When the (1 0 1) surface of Pt₂Ge (I4/mmm, no. 139) (slab: large) is calculated with DFT-r2SCAN, the adsorption energy of O by r2SCAN is 1.32 eV, the adsorption energy of OH by r2SCAN is -0.05 eV and the adsorption energy of O less that of OH by r2SCAN is 1.38 eV.
When Ac2BiO2 (Cmce) is calculated with DFT-r2SCAN, the net magnetic moment is 0.0 μB per atom.
We ran DFT-HSE06 on Gd₃O(CO₃)₃(OH) (P31c, no. 159) and found that its calculated least direct gap is 6.31 eV, its density is 5.57 g/cm³ and its energy above competing phases is 62 meV/atom.
We ran DFT-HSE06 on SrAlTaO₅ (C2/c, no. 15) and found that its calculated band gap is 5.6 eV.